r2SCAN run on Mo2NbZr (P4/mmm) finished: K0 = 181 GPa
r2SCAN run on CFe3Ga (R-3m) finished: 3d-projected electron count per Fe site in the occupied bands = 6.6, Fe 3d-band center vs. EF (occupied states) = -3.04 eV, 4s-projected electron count per Ga site in the occupied bands = 1.3, Ga 4s-band center vs. EF (occupied states) = -7.65 eV, 4p-projected electron count per Ga site in the occupied bands = 2.6, Ga 4p-band center vs. EF (occupied states) = -3.82 eV